Simulation summary

Compound  Case  Functional  Remark  Result
amorphous Ga-Zn oxide (Ga:Zn = 1:1)  O atom (bonded to 2 Ga and 1 Zn; 3.73 Å from the defect) at an O vacancy (charge 0; the missing O was bonded to 2 Ga and 1 Zn; nearest metals Ga at 1.5 Å, Ga at 1.7 Å, Zn at 2.5 Å, Ga at 3.5 Å and Ga at 3.8 Å)  HSE06 on r2SCAN geometries  such values missed their lab check; a learned potential made the glass  oxygen-17 quadrupolar coupling C_Q 6.67 MHz
gas-phase abstraction TiCpCl3 + GeH3 → TiCpCl2 + GeH3Cl  -  transition-state theory with Eckart tunneling on PBE0-D3(BJ)//ωB97X-D3(BJ)  not checked against measurements  log10 k at 100 °C (high-pressure limit, k in cm³ molecule⁻¹ s⁻¹) -13.4; log10 k at 200 °C (high-pressure limit, k in cm³ molecule⁻¹ s⁻¹) -13.6; log10 k at 300 °C (high-pressure limit, k in cm³ molecule⁻¹ s⁻¹) -13.7; log10 k at 400 °C (high-pressure limit, k in cm³ molecule⁻¹ s⁻¹) -13.7
interstitial H near the interface of amorphous La2O3 on amorphous SiO2  4.2 Å into the amorphous SiO2 from interface 1, bonded to 1 O at charge +1, bonded to 1 Si at charge -1  TASK  one site in one model; not converged with the cell's size; its depth differs with its charge; the same calculation in HSE06 missed its lab check  ε(+1/-1) − E<sub>VBM</sub>, a-La<sub>2</sub>O<sub>3</sub> 2.63 eV
H<sub>2</sub>O on Rh(111) + 2.5 Me-amd/nm² precoverage  1.57 nm² cell, Me-amd: N,N'-dimethylacetamidinate  optB88-vdW//rev-vdW-DF2  the same calculation in rev-vdW-DF2 missed its lab check on clean surfaces  adsorption energy (negative values indicate binding) -0.63 eV